Computed values

## adsorbed atomic I on Al-terminated Al3Ta(110) precovered with 9.3 × 10¹⁴ C atoms/cm², supercell area of 1.4 nm²
rev-vdW-DF2 results
remark: the surface itself rearranges; the layer has a lower arrangement that the search missed; the search may have missed a lower arrangement of the layer; may include a further rebuilding of the surface
ΔΦ_ads: 0.12 eV
highest-frequency harmonic mode of the adsorbate: 118 1/cm

## hfac adsorbed on Al-terminated θ-CuAl2(001) precovered with 8.2 F per nm², 1.83 nm² cell, hfac: hexafluoroacetylacetonate
rev-vdW-DF2 results
remark: the surface itself rearranges; the layer rearranges into a lower form than its reference; an adsorbed state may be short-lived; may include a further rebuilding of the surface
ΔΦ_ads: 0.02 eV
highest-frequency harmonic mode of the adsorbate: 3074 1/cm

## dmap adsorbed on Ni/Si-terminated NiSi(111) precovered with 10.4 O per nm², 1.16 nm² cell, dmap: 1-dimethylamino-2-propoxide
rev-vdW-DF2 results
remark: the surface itself rearranges; the layer rearranges into a lower form than its reference; the layer has a lower arrangement that the search missed; the search may have missed a lower arrangement of the layer; may include a further rebuilding of the surface
ΔΦ_ads: -1.13 eV